Calculated properties

compound  case  method  remark  dopant or impurity segregation energy, bulk Ir substitutional site as zero (negative if trapped) [eV]
Mg at the Σ5 (310)[001] symmetric tilt grain boundary in fcc Ir  substituting on the most compressed Ir site, one solute atom per 0.94 nm²  DFT-r2SCAN  this method missed its lab check  -0.04
Sn at the Ir(111)/TaN(0001) coincidence interface with Ta-terminated WC-type TaN  substituting on the most open Ir site, one solute atom per 1.02 nm², matched at 16:13 surface cells, rotated by 13.9°, TaN strained by 2.7% and 2.7%  DFT-r2SCAN  not checked against measurements; an idealized interface, with no sites tried inside the TaN  0.44
Ti at the coincidence interface of Ir(111) with Si-terminated 3C-SiC(111)  substituting on the most compressed Ir site, one solute atom per 0.77 nm², matched at 4:3 surface cells, rotated by 30°, SiC strained by 1.9% and 1.9%  DFT-r2SCAN  not checked against measurements; an idealized interface, with no sites tried inside the SiC  -0.06